Simulation summary

When Ca2ScNbO6 (P21/c) is calculated with r2SCAN, the principal component of the electric field gradient at the calcium site is -2.31 ×10²¹ V/m², the electric field gradient asymmetry η at the calcium nucleus is 0.23, the Ca quadrupolar coupling constant C_Q (absolute value) is 2.28 MHz, the highest pure quadrupole resonance frequency of calcium is 0.487 MHz, the principal component of the electric field gradient at the scandium site is 0.62 ×10²¹ V/m² and the electric field gradient asymmetry η at the scandium nucleus is 0.95.

We ran r2SCAN+rVV10 on Eu4OI6 (P6_3mc) and found that its computed energy gap is 1.24 eV.

We ran r2SCAN+rVV10 on C8H24AuIP2 (Cmcm) and found that its avg. Bader vol. (Au) is 24.1 Å^3, its avg. Bader vol. (C) is 12.2 Å^3, its avg. Bader vol. (P) is 10.1 Å^3, its avg. Bader vol. (H) is 6.4 Å^3 and its avg. Bader vol. (I) is 53.4 Å^3.

We ran r2SCAN on ScTi2InC (P4/mmm) and found that its magnetic moment per atom is 0.00 Bohr magnetons per atom.